{"compound": "In4GeS3", "space_group": "I4/mmm", "method": "DFT-PBEsol", "volume [Å³ per atom]": 21.6}
{"compound": "AlIn2ScN4", "space_group": "Amm2, No. 38", "system": "cadmium atom occupying a scandium lattice site, 1/4 substitution", "method": "DFT-r2SCAN", "substitution energy [eV]": 6.06}
{"compound": "beta2-ThNa2F6(10-10) surface", "system": "15.6 Å thick film", "method": "DFT-HSE06", "surface energy [J/m²]": 0.25}
{"compound": "Ti3ZnN", "space_group": "P63/mmc", "system": "(10-10) surface, 9.8 Å film", "method": "PET-OMAD-S (machine-learned potential)", "surface energy [J/m²]": 1.74}
{"compound": "Al3Co2Ti3(10-10) surface", "space_group": "P-62m, No. 189", "system": "11.6 Å thick film", "method": "DFT-r2SCAN", "surface energy [J/m²]": 2.56}
{"compound": "Hf5AlPb2", "space_group": "I4/mcm", "system": "(101) surface, 9.8 Å film", "method": "HSE03", "theoretical band gap [eV]": 0.00}
{"compound": "PtY2Si(001) surface", "space_group": "P21/m, No. 11", "system": "14.6 Å thick film", "method": "DFT-PBEsol", "density of states within about 0.2 eV of the Fermi level [states/eV per atom]": 0.465}
{"compound": "TaKO3(010) surface", "space_group": "C2/c, No. 15", "system": "10.6 Å thick film", "method": "DFT-PBEsol", "theoretical band gap [eV]": 3.28, "measured": "bulk TaKO3 (perovskite, Pm-3m): band gap = 3.5 eV"}